DFT results

Mo3RuB3 (Cmcm) / DFT (r2SCAN) / Mo 4d partial density of states at the Fermi level per eV per Mo atom 0.84 / Ru 4d partial density of states at the Fermi level per eV per Ru atom 0.89 / B 2p partial density of states at the Fermi level per eV per B atom 0.082
O12 Rb2 W3 Zr1 (R-3m, No. 166) / DFT (r2SCAN) / electron mass m* in the basal (ab) plane 0.99 m_e
C19H15N3 (P-1) / hybrid DFT (HSE06) / theoretical bandgap 3.75 eV
Br8 Cs1 Cu2 Mo1 (C2/m, No. 12) / r²SCAN+U+rVV10 / per-atom electron population of the occupied Cs(5p) states 6.0 / occupied Cs 5p band center relative to the Fermi level -7.14 eV / per-atom electron population of the occupied Cu(3d) states 9.5 / occupied Cu 3d band center relative to the Fermi level -2.28 eV / per-atom electron population of the occupied Mo(4d) states 4.6 / occupied Mo 4d band center relative to the Fermi level -3.10 eV
Dy1 Na1 S2 (R-3m, No. 166) / r²SCAN shifted to the HSE06 gap (remark: 4f levels left out) / E_onset (direct absorption, α = 1/μm) 4.09 eV / theoretical onset energy in excess of the band gap E_g 0.89 eV / E_onset (direct absorption, α = 10/μm) 4.13 eV / direct-transition absorption coefficient α(589 nm) 0.00 per μm / limiting efficiency of a 0.5-micrometre-thick solar cell based on the direct absorption spectrum 0.0 %
V3Fe4Al (Pmmm) / DFT (r2SCAN) / DOS(E_F) 0.95 per eV per atom
C10H14CdN8O2 (P-1, No. 2) / r²SCAN+rVV10 / per-atom electron population of the occupied N(2p) states 3.6 / centroid of the occupied N 2p PDOS (E_VBM = 0) -3.44 eV / per-atom electron population of the occupied H(1s) states 0.7 / centroid of the occupied H 1s PDOS (E_VBM = 0) -4.85 eV
Mn2 Nb1 Te3 (P21/m, No. 11) / r²SCAN+rVV10 / per-atom electron population of the occupied Te(5p) states 4.5 / centroid of the occupied Te 5p PDOS (E_VBM = 0) -3.30 eV